Calculated properties

[HSE] MgCdScN (space group Pm), Pm order with 33% unlike pairs (remark: doubtful: it includes the strain energy of another functional's geometry): configurational energy (P2/m ordering taken as zero) = -14.26 meV/atom
[HSE03+SOC] zirconium platinum sulfide ZrPtS₄ (space group P1̄) (remark: doubtful: it includes the strain energy of another functional's geometry): configurational energy (P2/m ordering taken as zero) = -41.94 meV/atom
[SG4] LaY2ScP4 (space group Imma), Imma order with 62% unlike pairs (remark: doubtful: it includes the strain energy of another functional's geometry): configurational energy (P2/m ordering taken as zero) = 11.97 meV/atom
[vdW-DF-C09] Au4SnGeSb2 (space group Imma), Imma order with 46% unlike pairs (remark: doubtful: it includes the strain energy of another functional's geometry): configurational energy (P2/m ordering taken as zero) = 2.486 meV/atom
[HSE] calcium lead tin telluride CaPbSn₂Te₄ (space group Imma), Imma ordering, 62% unlike pairs: configurational energy (P2/m ordering taken as zero) = 1.413 meV/atom
[B1WC] BaSrCaPbSe₄ (space group P1) (remark: doubtful: it includes the strain energy of another functional's geometry): configurational energy (P2/m ordering taken as zero) = -6.831 meV/atom
[optB86b-vdW] calcium lanthanum yttrium telluride CaLaY₂Te₄ (space group Imma), Imma ordering, 46% unlike pairs (remark: doubtful: it includes the strain energy of another functional's geometry): configurational energy (P2/m ordering taken as zero) = -0.025 meV/atom
[r²SCAN+SOC] magnesium zirconium tantalum nitride Mg₂ZrTaN₄ (space group Cmmm) (remark: doubtful: it includes the strain energy of another functional's geometry): configurational energy (P2/m ordering taken as zero) = -26.23 meV/atom
[WC] Pb₄SSe₂Te (space group Cmmm) (remark: doubtful: it includes the strain energy of another functional's geometry): configurational energy (P2/m ordering taken as zero) = -16.58 meV/atom
[optPBE-vdW] SbTeSe₄ (space group C2/m) (remark: doubtful: it includes the strain energy of another functional's geometry): configurational energy (P2/m ordering taken as zero) = -0.595 meV/atom
[HSEsol] MnFe₂SiGe (space group Pm) (remark: doubtful: it includes the strain energy of another functional's geometry): configurational energy (P2/m ordering taken as zero) = -0.720 meV/atom
[SCAN] PbSn2HgSe4 (space group Imma), Imma order with 62% unlike pairs (remark: doubtful: it includes the strain energy of another functional's geometry): configurational energy (P2/m ordering taken as zero) = -0.071 meV/atom